First-principles data

Si–Ge bond cleavage in SiH(GeH3)(OH)-GeH3 (a cluster model of SiGe) by HF in aqueous solution, 3 further explicit waters, etchant at 1 mol/L, associative path by r²SCAN-D4/SMD//B3LYP-D4 (remark: this method missed its lab check; in ωB97M-V/SMD it lies below a neighboring minimum, so is no barrier from that side) -> relative free energy of TS3 (2 H transfers, 25 °C, isolated reactants = 0) 38.7 kJ mol⁻¹